Simulation summary

When Cd<sub>C</sub> in zinc-blende SiC (net charge: +1, unpaired electrons: 3, free-carrier scattering omitted) is calculated with PBEsol (partly with r²SCAN force constants) + T-matrix and Boltzmann transport (remark: the same calculation in r2SCAN missed its lab check on dopants that give free carriers; the defect's scattering is probably a little low; leaves out scattering by the defect's spin or reorientation; may not be converged in the phonon mesh; rough, as it's largely extrapolated to long waves; from a small supercell, whose images affect the defect strongly), the κ<sub>L</sub> at 300 K with 1 × 10²¹ defects/cm³ is 43.5 W/(m K).
When Sn<sub>Al</sub> in wurtzite AlN (P6<sub>3</sub>mc, no. 186) (q = -1, defect density 1×10²⁰ cm⁻³, without phonon-carrier scattering) is calculated with r²SCAN + T-matrix and Boltzmann transport (remark: this method missed its lab check on dopants that give free carriers; the defect's scattering is probably a little low), the 300 K lattice thermal conductivity k<sub>⊥c</sub> is 92.8 W/(m K) and the c-axis lattice thermal conductivity κ<sub>L</sub> at 300 K is 98.7 W/(m K).